Calculated properties

NiAgSn (I4/mmm) by r2SCAN+rVV10 -> density of states within about 0.2 eV of the Fermi level 0.623 states/eV per atom
tetragonal Hf2GeSb3 (P-4m2) by rev-vdW-DF2 -> density of states within about 0.2 eV of the Fermi level 0.368 states/eV per atom
tetragonal RuPd2NiGe2 (P-4m2), uniaxial strain ∥ [001]: +1.5% by HISS -> density of states within about 0.2 eV of the Fermi level 0.425 states/eV per atom
hexagonal LaZnSi (P-6m2) by DFT-LDA -> density of states within about 0.2 eV of the Fermi level 0.909 states/eV per atom, mean Fermi velocity 2.890 10⁵ m/s
anti-CdCl2-type diyttrium carbide by DFT (PBEsol) -> density of states within about 0.2 eV of the Fermi level 0.915 states/eV per atom, mean Fermi velocity 2.230 10⁵ m/s
trigonal TiPtS3Se (P3m1) by DFT-LDA -> density of states within about 0.2 eV of the Fermi level 0.808 states/eV per atom, largest spin moment on one atom 0.000 μB
tetragonal TiAgZnCd (P4mm), in the TiAgZnIn lattice by hybrid DFT (HSE06) -> density of states within about 0.2 eV of the Fermi level 0.549 states/eV per atom, mean Fermi velocity 4.926 10⁵ m/s
tetragonal Fe6TlGe (P4/mmm) by r2SCAN+rVV10 -> density of states within about 0.2 eV of the Fermi level 0.485 states/eV per atom, spin polarisation near the Fermi level -12.97 %, largest spin moment on one atom 2.774 μB